DFT results

Q: What does CCSD(T)//PBE0-D3(BJ) give for the gas-phase reaction AsH2(SiMe3) → AsH2 + SiMe3?
A: The bond dissociation enthalpy (BDE) at 298 K is 289.0 kJ/mol.

Task: estimate the transition-state theory on optB88-vdW//r2SCAN+rVV10 (no better than guessing on published processes) result for the initial uptake of Mo(C6H6)2 after the inhibitor acetic acid (100 Pa; a layer with a one-molecule gap in each cell wherever it stays) on bare Mo(110) versus amorphous SiO2 with 4.1 OH per nm² (precursor at 10 Pa) (remark: r2SCAN+rVV10 missed its lab check on sticking probabilities; first steps on ideal surfaces, not a film's selectivity; one patch of a glass that a learned potential made; the slab has a lower form; this approach missed its lab check on selectivity; uptake on SiO2 is rough).
Answer: log10 of the uptake rate ratio of Mo(110) to SiO₂ at 150 °C 14.5

Task: estimate the r2SCAN+rVV10//rev-vdW-DF2 result for CHCHCHC* dissociation into CHCHC* and CH* on O-precovered Ru(0001) (11.8 O/nm²) (periodic surface cell of 1.02 square nanometres) (remark: the same calculation in rev-vdW-DF2 missed its lab check on clean surfaces' barriers).
Answer: activation energy (Ea) relative to the adsorbed reactant state 1.00 eV and transition-state destabilisation relative to the clean surface, both energies referenced to the gas (positive = less stable) 2.52 eV

Q: What does GGA-PBEsol give for monoclinic (P21/c) Hf₀.₅Zr₀.₅O₂ with Y on 6.25% and Ti on 3.12% of cation sites and compensating vacancies on 1.56% of O sites (stress-free, Zr₁₅Hf₁₄Y₂TiO₆₃ SQS supercell, one configuration) (remark: not checked against measurements)?
A: The energy relative to the polar o-phase (Pca2_1) is -50.7 meV per formula unit.